Zr2Pd4ZnAl (No. 164), (10-10)-oriented surface, 3.7 Å slab
functional: PET-OMat-S (machine-learned potential)
surface formation energy: 1.91 J/m²

Hg3STe2 (Imm2), (100) surface, 8.9 Å film
functional: LDA
surface formation energy: 0.25 J/m²

KNaZnSe2 (No. 15), (001)-oriented surface, 8.1 Å slab
functional: HSE06
surface formation energy: 0.27 J/m²

cubic Cs2NaAlF6 (Fm-3m), (110) surface, 9.1 Å film
functional: PBEsol+D3
remark: doubtful: it includes the strain energy of another functional's geometry
surface formation energy: 0.61 J/m²

Ti6CrGa5 (No. 71), (001)-oriented surface, 18.0 Å slab
functional: LDA
remark: doubtful: it includes the strain energy of another functional's geometry
surface formation energy: 1.89 J/m²

Sc4ZrN4 (No. 87), (001)-oriented surface, 8.9 Å slab
functional: GGA-PBEsol
surface formation energy: 1.37 J/m²

V9Ir (C2/m), (110) surface, 7.9 Å film
functional: r²SCAN
surface formation energy: 3.05 J/m²

Ir3Rh2 (I4/mmm), (110) surface, 7.6 Å film
functional: HSE12s
remark: doubtful: it includes the strain energy of another functional's geometry
surface formation energy: 3.30 J/m²

ZrNi2Si (P63/mmc), (10-10) surface, 6.8 Å film
functional: r²SCAN
surface formation energy: 2.74 J/m²

SmSF (No. 129), (100)-oriented surface, 9.6 Å slab
functional: SevenNet-0 (machine-learned potential)
surface formation energy: 0.81 J/m²

Ti4Co3 (No. 176), (0001)-oriented surface, 6.3 Å slab
functional: r²SCAN
surface formation energy: 2.27 J/m²

Pt5Cu2Ga (No. 55), (100)-oriented surface, 13.4 Å slab
functional: HISS
remark: doubtful: it includes the strain energy of another functional's geometry
surface formation energy: 1.98 J/m²

Y3CuGa2Al3 (No. 189), (10-10)-oriented surface, 6.0 Å slab
functional: GGA-PBEsol
surface formation energy: 1.51 J/m²

Zr2B (No. 160), (11-20)-oriented surface, 9.5 Å slab
functional: HSE06
remark: doubtful: it includes the strain energy of another functional's geometry
surface formation energy: 2.21 J/m²

Cu4As (No. 87), (110)-oriented surface, 12.3 Å slab
functional: r²SCAN
remark: doubtful: it includes the strain energy of another functional's geometry
surface formation energy: 1.44 J/m²

IrCu (No. 129), (001)-oriented surface, 14.0 Å slab
functional: r²SCAN
surface formation energy: 3.62 J/m²

Hg3SSe2 (Cmc21), (100) surface, 19.2 Å film
functional: rev-vdW-DF2
remark: doubtful: it includes the strain energy of another functional's geometry
surface formation energy: 0.25 J/m²

RuB (No. 109), (100)-oriented surface, 8.5 Å slab
functional: PET-OMAD-S (machine-learned potential)
surface formation energy: 3.48 J/m²

CaBiO2Cl (P21/m), (010) surface, 4.1 Å film
functional: r2SCAN+D4+SOC
remark: doubtful: it includes the strain energy of another functional's geometry
surface formation energy: 0.58 J/m²

MgZnS2 (No. 62), (001)-oriented surface, 20.6 Å slab
functional: r²SCAN
surface formation energy: 0.57 J/m²

BaMg2Ga6 (No. 71), (100)-oriented surface, 4.3 Å slab
functional: HSE06
remark: doubtful: it includes the strain energy of another functional's geometry
surface formation energy: 0.67 J/m²

CaZn (No. 166), (11-20)-oriented surface, 6.5 Å slab
functional: r²SCAN
surface formation energy: 0.78 J/m²

Mn2FePdNi2 (No. 99), (110)-oriented surface, 7.7 Å slab
functional: HSE06
remark: doubtful: it includes the strain energy of another functional's geometry
surface formation energy: 1.63 J/m²

Sc4Pd5Ag (No. 123), (110)-oriented surface, 7.0 Å slab
functional: rev-vdW-DF2
remark: doubtful: it includes the strain energy of another functional's geometry
surface formation energy: 1.40 J/m²